low-density a-InGaZnO4 model with ρ = 4.75 g·cm⁻³, Ga atom (bonded to 4 O; 3.77 Å from the defect) at an O vacancy holding one H (charge -1; as H on metal; the missing O was bonded to 2 In, 1 Ga and 1 Zn; nearest metals Ga at 1.7 Å, Zn at 2.6 Å, In at 2.6 Å, In at 3.0 Å and Zn at 3.4 Å)
functional: HSE06 on r²SCAN geometries
remark: such values missed their lab check; a learned potential made the glass; it may ionize in a larger cell; metals trap two of the electrons, and in HSE06 such forms are almost never as stable as charge +1; includes a lasting rearrangement of the glass
gallium-71 quadrupolar coupling C_Q: -19.3 MHz